DFT results

Nb2Ta8Zr(001) slab (C2/m), film thickness 14.3 Å by HSE -> computed bandgap 0.00 eV
SnIn2Au3 (P21/m) by HSE -> computed bandgap 0.00 eV
Al5P4Sb (C2/m) by HSE -> computed bandgap 0.00 eV
FeReP (Pnma) by HSE -> computed bandgap 0.00 eV